Simulation summary

1. cubic AlSb (F-43m, no. 216): BLYP cell parameter a 6.315 Å [experiment: a = 6.138 Å (zincblende, 300 K)]